{"compound": "hexagonal La₂O₃", "system": "indium substitutional on lanthanum", "method": "DD-RSH-CAM", "remark": "this charge state isn't settled", "distance from the In atom to its nearest neighbour, O (charge +4) [Å]": 2.12, "displacement of the In atom from the lattice site (charge +4) [Å]": 0.68, "distance from the In atom to its nearest neighbour, O (charge +3) [Å]": 2.16, "displacement of the In atom from the lattice site (charge +3) [Å]": 0.52}